Computed values

| Crystal | System | Theory | Work function [eV] |
|---|---|---|---|
| CoAl6 | (100) slab, slab thickness ca. 9 Å, Miller indices {310} in the underlying cubic lattice, Ru substitution at the outermost Al positions | GGA-PBE | 4.61 |
| Fe3Al (triiron aluminide) | (110) slab, approximately 8 Å thick, with Li on the outermost Fe sites | GGA-PBE | 3.42 |